DFT results

At the r2SCAN+rVV10 level, a surface Mo atom (bonded to 10 Mo, and to C and Co of the adsorbate; 0.1 Å above the adsorbate-free surface's top heavy atom; one of 2 alike) beside intact adsorbed CoCp2 on bare Mo(110) (coverage 0.89 per nm²) (remark: partly dissociated, with a bond stretched by over 18%) shows a shortest Mo–Mo bond length of 2.64 Å, a max. Mo-Mo bond distance of 3.34 Å, a Mo(surface)-C(adsorbate) bond distance of 2.51 Å and a Mo(surface)-Co(adsorbate) bond distance of 2.53 Å.